According to TM, ordered SrMgSi$_{0.5}$Ge$_{0.5}$ (Ima2) has a mean density of states in a window of roughly ±0.4 eV centred on E$_F$ of 0.161 states/eV per atom.

According to r²SCAN+rVV10, W$_4$ZrSe$_{10}$ (P-3m1) has a mean density of states in a window of roughly ±0.4 eV centred on E$_F$ of 0.413 states/eV per atom.

According to GGA-PBEsol, TaIrGe (P4/nmm) has a mean density of states in a window of roughly ±0.4 eV centred on E$_F$ of 0.338 states/eV per atom and an energy per atom referenced to the F-43m atomic arrangement of 305.6 meV per atom.

At the r²SCAN+rVV10 level, Cr$_5$B$_3$ (I4/mcm) shows a mean density of states in a window of roughly ±0.4 eV centred on E$_F$ of 0.747 states/eV per atom.

According to PBEsol+SOC, CuCa$_2$BaSi$_2$O$_8$ (P-3m1) has a mean density of states in a window of roughly ±0.4 eV centred on E$_F$ of 0.182 states/eV per atom, a max. atomic spin moment m$_s$ of 0.685 Bohr magnetons and a maximum magnitude of the site-projected orbital moment of 0.090 Bohr magnetons.

According to r²SCAN+SOC, Ti$_3$TaSi$_4$C$_8$ (R3m) has a mean density of states in a window of roughly ±0.4 eV centred on E$_F$ of 0.163 states/eV per atom.

According to GGA-PBEsol, Pb2CdSnTe4 (Cmme) (remark: doubtful: it relaxed to a cell whose proportions differ from the given one's by over 8%) has a mean density of states in a window of roughly ±0.4 eV centred on E$_F$ of 0.134 states/eV per atom and an energy per atom referenced to the I4/mmm atomic arrangement of -10.03 meV per atom.

According to GGA-PBEsol, CuHfF$_6$ (R-3) has a mean density of states in a window of roughly ±0.4 eV centred on E$_F$ of 0.330 states/eV per atom, a spin polarization around the Fermi energy of -99.64 % and a max. atomic spin moment m$_s$ of 0.776 Bohr magnetons.